PBE0-D3(BJ) gives the gas-phase reaction Zr(OMe)4(OH2) → Zr(OMe)4 + H2O a Zr-O distance to the leaving ligand in the reactant of 2.442 Å, a total Wiberg-Mayer bond order to the leaving ligand of 0.21, a relaxed force constant of the bond that breaks of 47 N/m, a Bader charge on the leaving ligand in the reactant of 0.03 e and an electronic dissociation energy to unrelaxed fragments of 73 kJ/mol. PBE0-D3(BJ) gives the gas-phase reaction ZrCp2(OEt)2 → ZrCp2(OEt) + OEt a Zr-O distance to the leaving ligand in the reactant of 1.958 Å, a total Wiberg-Mayer bond order to the leaving ligand of 0.93, a relaxed force constant of the bond that breaks of 251 N/m, a Bader charge on the leaving ligand in the reactant of -0.66 e and an electronic dissociation energy to unrelaxed fragments of 443 kJ/mol.